We ran HSE06//r2SCAN+rVV10 on GaN(10-10):F,H (one F per top Ga, one H per top N) + 1.0 HF nm⁻² (surface area of 0.99 nm² per cell) and found that its highest occupied level of the slab's upper half (relative to vacuum) is -8.75 eV and its lowest unoccupied level of the slab's upper half (relative to vacuum) is -4.90 eV.
When the band of the wag of SiH2 bonded to C and Si (mixed with the rock of CH3 bonded to Si; Si-C stretch of CH3 bonded to Si; one mode per cell) at the reacting site after the step SiH3CH3(g) → SiH2CH3* + H* (at the two atoms of one dimer (bare Si and bare Si)) on Si0.25Ge0.75(001)-2×1 (clean) (in-plane cell area of 2.5 nm²) is calculated with PBEsol (remark: not checked against measurements; the product may have lower forms), the infrared intensity (per cell, field normal to the surface) is 9.4 km/mol.
We ran r2SCAN-D4/SMD//B3LYP-D4 on the aqueous cleavage of the Si-O bond of Si(OH)3-OAs(OH)2 (a cluster model of arsenic-doped oxide) by HF2⁻ with NH4⁺ (associative route in 1 M pre-associated etchant with 3 extra explicit solvent waters) (remark: this method missed its lab check; the change with temperature is unreliable) and found that its log10 of the Eyring rate per bond in s⁻¹ (80 °C, 1 mol/L of preassociated etchant) is 6.5.
We ran RPBE on Na at the coincidence interface of Mo(001) with TiN(001) (one solute atom per 0.79 nm², matched at 8:9 surface cells, rotated by 45°, TiN strained by -0.7% and -0.7%) (remark: not checked against measurements; an idealized interface, with no sites tried inside the TiN) and found that its segregation energy from a substitutional site in bulk Mo (negative if bound) (most stable site) is -1.72 eV.
We ran PBEsol on GaN (wurtzite), Lu content 33.3% of cation sites ((0001) monodomain film, in-plane biaxial strain +2%, a single quasi-random Ga32Lu16N48 configuration) (remark: not checked against measurements) and found that its elastic constant C11 is 233 GPa, its elastic constant C12 is 114 GPa, its elastic constant C13 is 109 GPa, its elastic constant C33 is 185 GPa and its elastic constant C44 is 76 GPa.
When F out-diffusion at the stepped Rh(211) surface (least tightly bound of 4 adsorbed F per cell (5.6 per nm²), returning to its most stable surface site from its most stable site up to 2.15 Å below, with the others kept on the surface) is calculated with rev-vdW-DF2 (remark: not checked against measurements; metastable, as a structure with a displaced host atom lies lower; the saddle leads to a state with a displaced host atom), the overall barrier (without zero-point energy) is 0.00 eV, the zero-point correction to the barrier is -0.03 eV and the rate prefactor (300 °C) is 7.6e+12 s⁻¹.
We ran RPBE on r2SCAN geometries on Co migration by the vacancy mechanism in Ni3Si (Pm-3m) (on Ni's site, paired with a vacancy of Ni) (remark: the same calculation in r2SCAN missed its lab check; an upper bound) and found that its activation energy of diffusion at a fixed vacancy concentration is 0.97 eV.
When the surface step CH3CH2OH* + F* → CH3CH2O* + HF* on the (111) face of platinum is calculated with RPBE//rev-vdW-DF2 (remark: a lower minimum lies just before the saddle; the top lies below the separated reactants or products), the activation barrier from the separately adsorbed reactants is -0.02 eV.